Q: What does r2SCAN+U give for Cu3SnO4 (space group I-42m, no. 121)?
A: The spectral reflectance R(λ) at 450 nm is 12 %, the spectral reflectance R(λ) at 550 nm is 12 %, the spectral reflectance R(λ) at 633 nm is 12 % and the spectral reflectance R(λ) at 650 nm is 13 %.